r²SCAN+rVV10 gives a Sc4Sb3(310) slab (space group #220) a surface energy of 1.1 J/m².